Computed values

[transition-state theory on HSE06-D3(BJ)//r2SCAN+rVV10 (no better than guessing on published processes)] amorphous WO3 with 4.1 OH per nm² (a model of tungsten's native oxide) versus amorphous Si3N4 with 4.3 NH2 and 4.3 NH per nm², initial uptake of bis(acetylacetonato)dioxomolybdenum with no inhibitor, P_prec = 10 Pa (remark: r2SCAN+rVV10 missed its lab check on sticking probabilities; first steps on ideal surfaces, not a film's selectivity; one patch of a glass that a learned potential made; the limits are for a further step that takes 1 s or no time; the slab has a lower form; this approach missed its lab check on selectivity; uptake on Si3N4 may be too low; uptake on oxidised W is rough): lower bound of log10 of the oxidized-W-to-Si3N4 uptake-rate ratio at 150 °C = -1.2, lower bound of log10 of the oxidized-W-to-Si3N4 uptake-rate ratio at 250 °C = -4.7, lower bound of log10 of the oxidized-W-to-Si3N4 uptake-rate ratio at 350 °C = -6.4, upper limit of log10 of the uptake rate on oxidized W over that on Si3N4 at 250 °C = -0.9, upper limit of log10 of the uptake rate on oxidized W over that on Si3N4 at 350 °C = -1.0